{"compound": "ScLaBiFeO6", "space_group": "R3", "method": "HSE", "remark": "not the ground state; doubtful: it includes the strain energy of another functional's geometry", "energy of mixing ΔE_mix (reference states: ScBi2FeO6 and ScLa2FeO6, both in space group R3) [meV per atom]": -57.51}